Simulation summary

Q: What does HSE06 on r²SCAN geometries give for a Zn atom (bonded to 4 O; 2.52 Å from the defect) at interstitial H (charge -1; as a hydroxyl; nearest metals Zn at 2.3 Å, Zn at 2.5 Å, Zn at 2.8 Å, Zn at 3.0 Å and Zn at 3.4 Å) in amorphous Ga-Zn oxide (Ga:Zn = 1:5) (remark: such values missed their lab check; a learned potential made the glass; metals trap two of the electrons, and in HSE06 such forms are almost never as stable as charge +1; includes a lasting rearrangement of the glass)?
A: The quadrupole coupling C_Q of ⁶⁷Zn is -23.9 MHz.

Q: What does r2SCAN meta-GGA give for Bi on As's site at the As core of the 30° Shockley partial in GaAs (F-43m) (Burgers vector 1/6⟨112⟩, line along ⟨110⟩, glide plane (111), core structure: glide set, with its core atoms paired along the line, one defect per 16.0 Å of line) (remark: this method missed its lab check in Si)?
A: The binding energy to the dislocation (positive if they attract, charge 0) is 0.39 eV.